Simulation summary

We ran r2SCAN+rVV10 on Y2AlInCl8 (space group P-1) and found that its mh* (harmonic average over directions) is 1.499 mₑ. When SrCaLi2HfSe5 (space group Cm) is calculated with rev-vdW-DF2, the mh* (harmonic average over directions) is 0.435 mₑ and the energy relative to the composition-weighted average of Sr2Li2HfSe5 and Ca2Li2HfSe5 in their C2/m forms is 0.069 meV/atom.